compound & space group & method & result \\
\hline
MgAlCm3S7 & P63 & r2SCAN & closest Al–S contact distance 2.23 angstrom; closest Mg–S contact distance 2.54 angstrom; shortest Cm–S bond length 2.80 angstrom \\
tetragonal CaPd$_2$Al$_4$ & P4$_2$/mnm, No. 136 & r2SCAN & closest Pd–Al contact distance 2.55 angstrom; closest Ca–Pd contact distance 3.01 angstrom \\